Simulation summary

amorphous InGaZnO4 generated with a cooling rate of 3 K/ps, In atom (bonded to 6 O; 3.69 Å from the defect) at an O vacancy holding one H (charge -1; as H on metal; the missing O was bonded to 1 In, 1 Ga and 2 Zn; nearest metals Ga at 1.7 Å, Zn at 1.9 Å, In at 2.4 Å, Zn at 2.5 Å and Ga at 3.5 Å) / HSE06 on r2SCAN geometries (remark: such values missed their lab check, which had only other elements; a learned potential made the glass; it may ionize in a larger cell; metals trap two of the electrons, and in HSE06 such forms are almost never as stable as charge +1) / quadrupole coupling C_Q of ¹¹⁵In -158 MHz
alpha-quartz SiO2 [P3221], Sn on Si's site next to interstitial O, charge +2, spin 1, about C1 symmetry / r2SCAN on HSE06 geometries (remark: such values missed their lab check; not corrected for spin contamination; values under 150 MHz may be the supercell's) / zero-field splitting D (spin-spin part only) 57047 MHz / size of the zero-field splitting E (spin-spin part only) 73 MHz
oxygen vacancy near the a-HfO2/a-Al2O3 interface, 1.9 Å into the amorphous HfO2 from interface 1, total charge +2, reaction: H in the O vacancy + H on a nearby anion → the vacancy + H2 / HSE06 + transition-state theory with a kT/h prefactor (remark: one path at one site in one model; the reactants have a lower arrangement; not checked against measurements) / log10 of the zero-point-corrected forward rate per second (at 125 °C) 5.3 / log10 of the zero-point-corrected forward rate per second (at 400 °C) 8.6
monoclinic (P21/c) ZrO2 with Y on 6.25% of the cation sites, Gd on 6.25% of the cation sites and compensating vacancies on 3.12% of the O sites, stress-free, one quasi-random Zr28Y2Gd2O62 cell / r2SCAN+rVV10 / effective coordination number of O 3.4 / mean bond length of O 2.149 Å
NiAl (nickel monoaluminide) [Pm-3m], Zr substituting for Al (Zr_Al), rich limits set by the pure elements or spontaneous vacancies, ignoring other compounds / PBEsol on r2SCAN geometries (remark: not checked against measurements) / solution energy (Ni-rich, Zr from bulk Zr) -0.29 eV / solution energy (Al-rich, Zr from bulk Zr) 0.83 eV
amorphous oxide with a metal composition of In:Ga:Zn = 3:2:1, Zn atom (neighbours O at 1.86, 1.93 and 1.95 Å; nearest metal Ga at 2.91 Å; 2.83 Å from the defect) at an O vacancy (charge +2; the missing O was bonded to 2 In and 1 Zn; nearest metals In at 2.3 Å, In at 2.6 Å, Zn at 2.8 Å, Ga at 2.9 Å and Ga at 3.4 Å) / r²SCAN (remark: not checked against measurements; a learned potential made the glass; without the cell's charged background, about 0.2 eV higher per unit of positive charge; with the core hole its sign may differ) / initial-state Zn 1s binding-energy shift (relative to its element's mean in the defect-free film) 0.20 eV / initial-state Zn 1s binding-energy shift (relative to the same atom without the defect) 0.82 eV
amorphous oxide with a metal composition of In:Ga:Zn = 1:3:6, O atom (bonded to 1 Ga and 3 Zn; 3.84 Å from the defect) at an O vacancy holding one H (charge -1; as H on metal; the missing O was bonded to 1 Ga and 3 Zn; nearest metals Zn at 1.4 Å, Zn at 1.4 Å, Zn at 1.6 Å, Zn at 3.4 Å and Zn at 3.4 Å) / LAK on r2SCAN geometries (remark: such values missed their lab check; a learned potential made the glass; metals trap two of the electrons, and in HSE06 such forms are almost never as stable as charge +1) / quadrupole coupling C_Q of ¹⁷O -2.75 MHz
*SiHCl2 → *SiCl2 + *H on Mo5Si3(110) (Si-terminated) / rev-vdW-DF2 (remark: this method missed its lab check) / activation barrier from the adsorbed reactant 0.73 eV
germanium (space group Fd-3m) substitutionally doped with thallium to 3.4×10²⁰ atoms/cm³ (0.781 atomic percent), periodic array of neutral dopants, at the undoped r2SCAN lattice, no spin-orbit coupling, conduction band edge taken at L / r²SCAN (remark: the same calculation in HSE06 missed its lab check; the band edge that is followed isn't the host's outermost in this method) / theoretical change in the band gap (undoped host with as many holes in jellium) 0.004 eV
*NH2NH → *NH2N + *H over Rh(111) / rev-vdW-DF2 (remark: this method missed its lab check) / activation barrier from the adsorbed reactant 1.24 eV
Si dangling bond backed by three Si atoms near the interface of SiO2 on Si0.75Ge0.25(001) under strain to Si, 0.8 Å into the Si0.75Ge0.25 from interface 2, total charge +1, reaction: Si-H + H in a bond of the channel → bare Si + H2 / r2SCAN + transition-state theory with a kT/h prefactor (remark: one path at one site in one model; the same calculation in HSE06 missed its lab check) / log10 of the zero-point-corrected reverse rate per second (at 125 °C) 8.8 / log10 of the zero-point-corrected reverse rate per second (at 400 °C) 10.7
SiCl2 adsorbed on the clean W(110) surface, coverage 0.88 per nm², intact / r2SCAN+rVV10 (remark: at best metastable, as a reacted form is lower in r2SCAN+rVV10) / shortest bond from adsorbate Si to surface W 2.40 Å / shortest bond from adsorbate Cl to surface W 2.64 Å / largest change in Si-Cl bond length on adsorption 0.132 Å